First-principles data

SCAN predicts that FeNi (P4/mmm) (same cell size and shape as FePt) has a DOS within ~0.2 eV of E_F of 0.883 states/eV per atom, an average Fermi velocity of 4.102 10⁵ m/s, a spin polarisation of the electronic states near the Fermi level of -64.05 % and a maximum spin magnetic moment on a single atom of 3.157 μ_B. As measured, unstrained Fe0.5Ni0.5 (alloy, Fm-3m) has an ordered moment of 2.6 μB (for Fe, neutron diffraction and magnetometry).